Computed values

Task: estimate the LAK on r2SCAN geometries result for a Ga atom (with a share of the trapped electrons; neighbours O at 1.87, 1.89 and 1.97 Å; nearest metal Ga at 2.43 Å; 3.09 Å from the defect) at interstitial H (charge -1; as a hydroxyl; nearest metals Ga at 2.5 Å, Ga at 2.5 Å, Ga at 2.6 Å, Ga at 3.0 Å and Ga at 3.1 Å) in non-crystalline Ga-Zn oxide of metal composition Ga:Zn = 2:1 (remark: such values missed their lab check; a learned potential made the glass; metals trap two of the electrons; includes a lasting rearrangement of the glass; the sign means little, as η is near 1).
Answer: ⁷¹Ga C_Q 23.7 MHz and quadrupolar asymmetry parameter η_Q 0.93

Q: What does DFT-r2SCAN give for a Ga atom (bonded to 5 O; 3.49 Å from the defect) at an O vacancy holding one H (charge +1; as H on metal; the missing O was bonded to 3 Ga and 1 Zn; nearest metals Ga at 1.7 Å, Ga at 2.1 Å, Ga at 2.3 Å, Zn at 2.8 Å and Ga at 3.5 Å) in amorphous Ga-Zn oxide (Ga:Zn = 5:1) (remark: such values missed their lab check; a learned potential made the glass)?
A: The ⁷¹Ga C_Q is -12.7 MHz and the quadrupolar asymmetry parameter η_Q is 0.41.

Task: estimate the DFT-r2SCAN result for a Ga atom (bonded to 4 O; 3.48 Å from the defect) at an O vacancy holding one H (charge -1; as H on metal; the missing O was bonded to 3 In and 1 Ga; nearest metals In at 1.9 Å, Ga at 2.1 Å, In at 2.1 Å, In at 2.6 Å and In at 3.3 Å) in amorphous In-Ga oxide (In:Ga = 2:1) (remark: such values missed their lab check; a learned potential made the glass; the structure isn't a minimum in HSE06; it may ionize in a larger cell; metals trap two of the electrons, and in HSE06 such forms are almost never as stable as charge +1).
Answer: ⁷¹Ga C_Q 14.8 MHz and quadrupolar asymmetry parameter η_Q 0.81

Q: What does DFT-r2SCAN give for a Ga atom (bonded to 3 O and 1 H; to 4 O without the defect; 1.80 Å from the defect) at an O vacancy holding one H (charge +1; as H on metal; the missing O was bonded to 2 Ga and 1 Zn; nearest metals Ga at 1.9 Å, Ga at 1.9 Å, Zn at 2.3 Å, Zn at 3.6 Å and Zn at 3.7 Å) in amorphous In-Ga-Zn-O (In:Ga:Zn = 1:4:1) (remark: such values missed their lab check; a learned potential made the glass)?
A: The ⁷¹Ga C_Q is -27.3 MHz and the quadrupolar asymmetry parameter η_Q is 0.84.